Calculated properties

r2SCAN predicts that Sr3Cu9Si2 (space group Immm) has an imaginary part of the interband dielectric function at 3 eV of 7.0 and an imaginary part of the interband dielectric function at 5 eV of 4.6.
r²SCAN+U predicts that CuMg30VO32 (space group Pmmm) has a conduction-band density-of-states effective mass of 7.1 mₑ, an effective density of states at the conduction band edge at 300 K of 4.8e+20 cm^-3, an energy offset of the next same-spin conduction band of 1.79 eV, an energy separation to the opposite-spin conduction band minimum of 1.22 eV, a valence-band density-of-states effective mass of 12 mₑ and an effective valence band density of states (300 K) of 1e+21 cm^-3.